Computed values

compound & symmetry & system & method & remark & result \\
\hline
monoclinic GeSi$_{2}$Se$_{6}$ & C2/c & - & r²SCAN+rVV10 & without LO-TO splitting & highest zone-center phonon 464 cm⁻¹ \\
RbSc3F10 & Pmma & electrons & r²SCAN+SOC & - & highest power factor over relaxation time (300 K) 13 ×10¹⁰ W/(m K² s); highest power factor over relaxation time (600 K) 27 ×10¹⁰ W/(m K² s); highest power factor over relaxation time (900 K) 31 ×10¹⁰ W/(m K² s) \\